First-principles data

| formula | symmetry | system | functional | remark | result | measured |
|---|---|---|---|---|---|---|
| Ir3Al5 | P2/m | - | r2SCAN | - | density 9.307 g/cm³; mean distance to the nearest neighbour 2.494 Å; lattice constant a 6.617 Å; lattice constant b 2.896 Å; lattice constant c 6.738 Å; β of the conventional cell 100.5 ° | - |
| rock-salt gallium mononitride | - | under uniaxial strain of +2% in the [001] direction | r2SCAN | - | density 7.321 g/cm³; mean distance to the nearest neighbour 2.099 Å; shortest distance from N to its first shell of neighbours 2.099 Å; longest distance from N to its first shell of neighbours 2.155 Å; mean transverse strain -0.611 % | unstrained GaN (hexagonal, P63mc): density 6.07 g/cm³ |
| RbCsAgAu3P2 | Cm | - | r2SCAN | - | density 6.195 g/cm³; mean distance to the nearest neighbour 2.672 Å; lattice constant a 15.27 Å; lattice constant b 6.241 Å; lattice constant c 5.862 Å; β of the conventional cell 110.0 ° | - |
| ScAlF6 | Fm-3m | - | r2SCAN | - | density 2.784 g/cm³; mean distance to the nearest neighbour 1.829 Å; lattice constant a 7.626 Å; mean distance from the Sc site to its 6 nearest neighbours 2.011 Å | - |
| TiMoNbIr | F-43m | - | r2SCAN | - | density 11.39 g/cm³; mean distance to the nearest neighbour 2.728 Å; lattice constant a 6.300 Å; mean distance from the Mo site to its 8 nearest neighbours 2.728 Å | - |
| Ga6Sb5N | P31m | - | r2SCAN | - | density 5.769 g/cm³; mean distance to the nearest neighbour 2.354 Å; lattice constant a 7.151 Å; lattice constant c 6.768 Å; mean distance from N to its 4 nearest neighbours 2.015 Å; mean distance from Sb to its 4 nearest neighbours 2.662 Å | - |
| TlCdRhF6 | P312 | - | HSE06 | - | density 5.275 g/cm³; mean distance to the nearest neighbour 2.104 Å; lattice constant a 5.697 Å; mean distance from the F site to its 2 nearest neighbours 2.116 Å | - |
| Ta2Mo | C2/m | - | r2SCAN | - | density 14.82 g/cm³; mean distance to the nearest neighbour 2.764 Å; lattice constant a 4.565 Å; lattice constant b 4.568 Å; lattice constant c 5.420 Å; β of the conventional cell 114.8 ° | - |
| Al5B2P2Sb5 | R3m | - | r2SCAN | - | density 4.112 g/cm³; mean distance to the nearest neighbour 2.429 Å; lattice constant a 4.058 Å; lattice constant c 70.29 Å; mean distance from the Sb site to its first shell of neighbours 2.529 Å | - |
| Sc2Se | I4/mmm | - | r2SCAN | - | density 4.821 g/cm³; mean distance to the nearest neighbour 2.775 Å; lattice constant a 3.890 Å; lattice constant c 15.38 Å; mean distance from the Se site to its 9 nearest neighbours 2.844 Å | - |
| CaTlInCl4 | Cm | - | r2SCAN | - | density 3.856 g/cm³; mean distance to the nearest neighbour 2.816 Å; lattice constant a 13.28 Å; lattice constant b 4.073 Å; lattice constant c 8.808 Å; β of the conventional cell 115.0 ° | - |
| Ti4Pt | R-3m | - | r2SCAN | - | density 7.995 g/cm³; mean distance to the nearest neighbour 2.676 Å; lattice constant a 4.475 Å; lattice constant c 13.89 Å; mean distance from the Ti site to its 14 nearest neighbours 2.933 Å | - |
| Y2Cu2Te | P-6m2 | - | r2SCAN | - | density 6.198 g/cm³; mean distance to the nearest neighbour 2.789 Å; lattice constant a 4.122 Å; lattice constant c 7.876 Å; mean distance from the Cu site to its 3 nearest neighbours 2.380 Å | - |
| HfPtPdAg | I-4m2 | - | r2SCAN | - | density 14.79 g/cm³; mean distance to the nearest neighbour 2.840 Å; lattice constant a 4.097 Å; lattice constant c 7.867 Å; mean distance from the Ag site to its 12 nearest neighbours 2.859 Å | - |
| Ta2Mo4CrWN4 | I4mm | - | r2SCAN | - | density 11.94 g/cm³; mean distance to the nearest neighbour 2.152 Å; lattice constant a 4.311 Å; lattice constant c 15.53 Å; mean distance from Cr to its 5 nearest neighbours 2.155 Å; mean distance from W to its 5 nearest neighbours 2.205 Å | - |
| MnPt | Pmma | - | PBEsol | not the ground state | density 14.31 g/cm³; mean distance to the nearest neighbour 2.662 Å; lattice constant a 4.464 Å; lattice constant b 2.888 Å; lattice constant c 4.499 Å; mean distance from the Mn site to its 12 nearest neighbours 2.765 Å | - |
| SnZn3Te4 | P-43m | - | r2SCAN | - | density 5.249 g/cm³; mean distance to the nearest neighbour 2.735 Å; lattice constant a 6.391 Å; mean distance from the Sn site to its 4 nearest neighbours 3.020 Å | - |
| CsRb2KS2 | P-4m2 | - | r2SCAN | - | density 2.858 g/cm³; mean distance to the nearest neighbour 3.355 Å; lattice constant a 5.510 Å; lattice constant c 7.790 Å; mean distance from Rb to its 4 nearest neighbours 3.375 Å; mean distance from Cs to its 4 nearest neighbours 3.437 Å | - |
| BaAu3In | I4mm | - | r2SCAN | - | density 10.90 g/cm³; mean distance to the nearest neighbour 2.879 Å; lattice constant a 5.061 Å; lattice constant c 10.03 Å; mean distance from the Au site to its first shell of neighbours 2.790 Å | - |
| Ga3As2Sb | P63mc | - | r2SCAN | - | density 5.373 g/cm³; mean distance to the nearest neighbour 2.490 Å; lattice constant a 4.106 Å; lattice constant c 20.35 Å; mean distance from the Ga site to its 4 nearest neighbours 2.526 Å | - |
| Hg4SSe2Te | P2/m | - | r2SCAN | - | density 9.618 g/cm³; mean distance to the nearest neighbour 2.863 Å; lattice constant a 7.069 Å; lattice constant b 4.084 Å; lattice constant c 7.096 Å; β of the conventional cell 109.3 ° | - |
| NiAg2Si | I4/mmm | - | r2SCAN | - | density 8.698 g/cm³; mean distance to the nearest neighbour 2.667 Å; lattice constant a 3.772 Å; lattice constant c 8.118 Å; mean distance from the Ag site to its 12 nearest neighbours 2.736 Å | - |
| VPd2Ag | P4/mmm | - | r2SCAN | - | density 10.27 g/cm³; mean distance to the nearest neighbour 2.678 Å; lattice constant a 2.785 Å; lattice constant c 7.752 Å; mean distance from the Ag site to its 12 nearest neighbours 2.854 Å | - |
| Y2CuAu | Fm-3m | - | r2SCAN | - | density 8.272 g/cm³; mean distance to the nearest neighbour 3.057 Å; lattice constant a 7.061 Å; mean distance from the Au site to its 8 nearest neighbours 3.057 Å | - |